orthorhombic Tl5AgBr2Cl4 (Amm2, #38); r2SCAN+rVV10; E_hull 90 meV/atom; E_coh per atom 2.88 eV atom⁻¹; volumetric mass density 6.04 g cm⁻³; heat of formation with spin-orbit effects included -0.883 eV atom⁻¹
Sr2Ag3InSb4 (P-4m2); r2SCAN+rVV10; volume-normalized absorption cross section of a small nanosphere in water (400–700 nm) 14 μm²/μm³; volume-normalized absorption cross section of a small nanosphere in water (700–1350 nm) 8.2 μm²/μm³
monoclinic Sc3Ni2Si4 (C2/m, #12); r2SCAN; real part of the relative permittivity at 633 nm 3.1; Im(ε) at 633 nm 19
orthorhombic Ni2PtGe (Cmcm, #63); r2SCAN; Ni 3d orbital occupancy per atom 8.9; Ni 3d-band center vs. EF (occupied states) -1.73 eV; Pt 5d orbital occupancy per atom 9.1; Pt 5d-band center vs. EF (occupied states) -3.45 eV; Ge 4s orbital occupancy per atom 1.4; Ge 4s-band center vs. EF (occupied states) -10.28 eV
tetragonal Cu2NiO4 (I41/a, #88); r2SCAN+U; stiffness matrix element C11 277 GPa; stiffness matrix element C12 87.5 GPa; stiffness matrix element C13 74.5 GPa; stiffness matrix element C33 305 GPa; stiffness matrix element C44 40.4 GPa; stiffness matrix element C66 54.4 GPa
orthorhombic Y3Mg2AgAu3 (Amm2, #38); r2SCAN; mean Bader effective charge QB of Y 1.71 e; mean Bader effective charge QB of Mg 1.43 e; mean Bader effective charge QB of Ag -0.73 e; mean Bader effective charge QB of Au -2.42 e
monoclinic Li3Pa2US6 (C2/m, #12); r2SCAN; magnitude of the Pa spin magnetic moment with spin-orbit coupling 1.09 Bohr magnetons; magnitude of the U spin magnetic moment with spin-orbit coupling 2.32 Bohr magnetons
tetragonal CsCaIBr2 (I4/mcm, #140); HSE06; computed Eg (direct) 5.59 eV; computed band gap with SOC 5.35 eV; computed SOC-corrected minimum direct gap 5.35 eV